With r²SCAN, we obtain for a thin film exposing the (100) face of CrRh8 (thickness ≈ 8 Å, indexed as {110} in the underlying cubic cell, Co substituted for the outermost Rh) a computed electronic band gap of 0.00 eV. Calculations on ScGa (space group Cmcm) with HISS yield a computed electronic band gap of 0.00 eV.